First-principles data

r2SCAN run on Sr2ZnSbO6 (P2_1/c) finished: magnetic moment at the Zn site = 0.09 Bohr magnetons
r2SCAN run on TiNi4As2 (P4_2/mnm) finished: magnetic moment at the Ti site = 0.36 Bohr magnetons, magnetic moment at the Ni site = 0.10 Bohr magnetons